With DFT (r2SCAN), we obtain for Ti2Ag3 (P4/nmm) a density of states within about 0.2 eV of the Fermi energy of 0.452 states/eV per atom, a degree of spin polarisation around EF of 7.61 %, a maximum local spin moment of 0.647 μB and an energy relative to the I4/mmm phase of -59.95 meV per atom. Calculations on CrMoB₂ (Amm2) with mBEEF yield a density of states within about 0.2 eV of the Fermi energy of 0.497 states/eV per atom and a mean carrier speed at the Fermi energy of 4.533 10⁵ m/s. Calculations on Cu₂Au₃Sn (Cmmm) with hybrid DFT (HSE06) yield a density of states within about 0.2 eV of the Fermi energy of 0.252 states/eV per atom, an arithmetic mean of the Voigt and Reuss shear moduli of 18.10 GPa, a Hill-averaged Young's modulus of 51.64 GPa, a polycrystalline Poisson's ratio ν (Hill average) of 0.427, a polycrystalline P-wave velocity of 3.196 km/s and a speed of sound (shear waves, polycrystal) of 1.141 km/s. With vdW-DF-cx, we obtain for TiCoSi (P-62m) a density of states within about 0.2 eV of the Fermi energy of 0.716 states/eV per atom. With DFT-PBEsol, we obtain for ErAuAg₄ (F4̄3m) (remark: not the ground state; doubtful) a density of states within about 0.2 eV of the Fermi energy of 1.917 states/eV per atom and a degree of spin polarisation around EF of -70.80 %. With PBEsol+SOC, we obtain for MnSi (P2₁3) (cell parameters taken from WSi) a density of states within about 0.2 eV of the Fermi energy of 0.459 states/eV per atom, a maximum local spin moment of 2.232 μB and a largest orbital moment magnitude on any atom of 0.033 μB. In the lab, unstrained MnSi (B20, P213) shows an ordered moment of 0.4 μB (for Mn, approximate, helical ordered state). Calculations on Ni6IrPt (P4/mmm) with DFT (LDA) yield a density of states within about 0.2 eV of the Fermi energy of 1.792 states/eV per atom, a degree of spin polarisation around EF of -18.39 % and a maximum local spin moment of 0.462 μB. With DFT (r2SCAN), we obtain for a 2D slab of GeSeTe (cell parameters taken from PtSeTe) (remark: doubtful: a control may not isolate what it is meant to, or may not be quite as described) a density of states within about 0.2 eV of the Fermi energy of 0.653 states/eV per atom. Calculations on Hf₅Bi₄ (I4/m) with r2SCAN+rVV10 yield a density of states within about 0.2 eV of the Fermi energy of 0.941 states/eV per atom. With DFT-PBEsol, we obtain for Pd₄Cu₅ (C2/m) a density of states within about 0.2 eV of the Fermi energy of 0.439 states/eV per atom. Calculations on TlGeTe₃ (P2₁/m) (at p = 1 GPa) with OFR2 (remark: doubtful: the cells may differ in a second way, such as a distortion that only some of them made, so their differences needn't come from the stated change) yield a density of states within about 0.2 eV of the Fermi energy of 0.412 states/eV per atom. With DFT-PBEsol, we obtain for Fe4IrAl5 (P4/mmm) a density of states within about 0.2 eV of the Fermi energy of 0.897 states/eV per atom, a degree of spin polarisation around EF of -68.40 % and a maximum local spin moment of 0.762 μB. Calculations on MoNbCSi (R3m) (at p = 3 GPa) with vdW-DF-cx yield a density of states within about 0.2 eV of the Fermi energy of 0.858 states/eV per atom and a mean carrier speed at the Fermi energy of 3.528 10⁵ m/s. With hybrid DFT (HSE06), we obtain for Ir₅CuAl₄ (P4/mmm) a density of states within about 0.2 eV of the Fermi energy of 0.154 states/eV per atom. With DFT (r2SCAN), we obtain for TaMo₇ (P4/mmm) a density of states within about 0.2 eV of the Fermi energy of 0.486 states/eV per atom. With mBEEF, we obtain for NbSi2O6 (P-31m) (on the lattice of NbGe2O6) a density of states within about 0.2 eV of the Fermi energy of 0.702 states/eV per atom.